| compound | space group | case | theory | remark | substitutional energy [eV] |
|---|---|---|---|---|---|
| α-gallium oxide | - | point defect Au_Ga, 1 in 16 | DFT (r2SCAN) | - | 6.94 |
| L12 Au3Cu | - | point defect W_Au, 1 in 24 | MACE-MPA-0 (machine-learned potential) | - | 2.01 |
| hexagonal Zr2BiAs | P6_3/mmc | point defect Sb_Bi, 1 in 8 | DFT (PBEsol) | - | -0.60 |
| monoclinic Cu2B2SSe3 | C2 | point defect P_S, 1 in 4 | DFT (LDA) | doubtful: it includes the strain energy of another functional's geometry | 1.12 |
| cubic V6SnGe | Pm-3 | point defect Zn_Ge, 1 in 4 | vdW-DF3-opt1 | doubtful: it includes the strain energy of another functional's geometry | 1.80 |
| rhombohedral Ta4Mo3 | R3m | point defect W_Mo (next to 1 Mo and 7 Ta), 1 in 12 | DFT (r2SCAN) | - | 0.17 |
| TaMo3S7Se | P3m1 | Br substituting for S (site 3 of 7), 1 in 28 | rVV10 | - | -0.13 |
| AgZn2AlS4 | I-42m | Ga substituting for Zn, 1 in 8 | WC | doubtful: it includes the strain energy of another functional's geometry | 1.36 |